Calculated properties

Task: estimate the r²SCAN result for ZnTlF3 [Pm-3m, #221].
Answer: length of lattice vector a 4.121 angstrom, crystal density 7.754 g/cm³, mean distance to the closest neighbouring atom 2.231 angstrom and average nearest-neighbor distance around Zn (CN = 6) 2.060 angstrom

As measured, LaYO3 (Pnma) has a static permittivity of 29 (film, La2O3 and Y2O3 combined 1:1).
Task: estimate the r²SCAN result for orthorhombic LaYO3 [Pnma] (at 3 GPa).
Answer: static dielectric constant ε_0 36.2

Q: What does r²SCAN give for NaHgSbSe4 [I-4, #82] (using the NaHgSbS4 cell parameters)?
A: The static dielectric constant ε_0 is 11.9.

Task: estimate the HSE result for CaPdBi2O6 [R3, #146].
Answer: calculated energy gap 2.31 eV